DFT results

amorphous phase of InGaZnO₄ (3 K/ps quench), Ga atom (bonded to 4 O at 1.80 to 1.90 Å) (the higher in coupling of 2 such), defect-free quenched configuration #1; r²SCAN (remark: such values missed their lab check; a learned potential made the glass); ⁷¹Ga quadrupolar coupling constant C_Q: 19.6 MHz; EFG asymmetry parameter η: 0.84
Ga₂O₃ (amorphous), Ga atom (bonded to 4 O at 1.86 to 1.88 Å), defect-free quenched configuration #2; LAK on r2SCAN geometries (remark: such values missed their lab check; a learned potential made the glass); ⁷¹Ga quadrupolar coupling constant C_Q: 5.3 MHz